Simulation summary

## amorphous SiO2 with 4.1 OH per nm², acetylacetone (enol) adsorbed, 1.45 nm² cell
r2SCAN+rVV10 results
remark: one patch of a glass that a learned potential made; the slab has a lower form
change in surface dipole moment per simulation cell upon adsorption (positive when its positive end faces outward): 0.11 e Å
ΔE_ZPE of adsorption: 0.05 eV
molar entropy of adsorption (harmonic) at 250 °C and 1 bar: -190 J/(mol K)